Simulation summary

LDA run on HgSnSTe (Amm2) (remark: doubtful: it includes the strain energy of another functional's geometry) finished: formation energy = -0.21 eV/atom
PBEsol run on InAl3NAs3 (Cm) finished: average distance from the N site to its 4 nearest neighbors = 2.014 Å
SevenNet-0 (machine-learned potential) run on CoCu2 (Fm-3m) finished: volume = 14.7 Å^3/atom
PET-MAD-S 1.6 (machine-learned potential) run on NbWCAs (Pmma) finished: lowest optical-branch frequency at the BZ center (negative for an imaginary mode) = 92.26 cm^-1
LDA run on Al2TeSe (P-6m2) (remark: doubtful: it includes the strain energy of another functional's geometry) finished: formation energy = -0.47 eV/atom
WC run on Ba3SrZr2O8 (Amm2), +3% uniaxial strain along [001] (remark: doubtful) finished: directional harmonic mean hole mass ⟨1/m_h*⟩⁻¹ = 1.496 mₑ
SevenNet-0 (machine-learned potential) run on Nb2CSn MAX phase (P63/mmc) finished: formation energy = -0.47 eV/atom
rev-vdW-DF2 run on Si3C2Sn (P3m1), at 4 GPa finished: volume = 14.3 Å^3/atom
Tersoff (force field) run on SiGe3 (P-6m2), +1% uniaxial strain along [1-100] (remark: without LO-TO splitting) finished: ω_max(Γ) = 497 cm^-1
PBE run on Mg4SiGe (R-3m) (remark: without LO-TO splitting) finished: ω_max(Γ) = 279 cm^-1
PBE run on Sc4InN5 (Immm) finished: lattice parameter a = 3.222 Å, b lattice parameter = 4.546 Å, unit cell dimension c = 16.04 Å, ρ = 5.154 g/cc, mean nearest-neighbour (NN) spacing = 2.239 Å, smallest first-neighbour distance of scandium = 2.213 Å
PBE run on Ga2SeTe2, 2D form, on the lattice of Sc2SeTe2 finished: mean nearest-neighbour (NN) spacing = 2.773 Å, thickness between the outermost atoms = 6.385 Å, average distance from the Ga site to its 6 nearest neighbors = 2.816 Å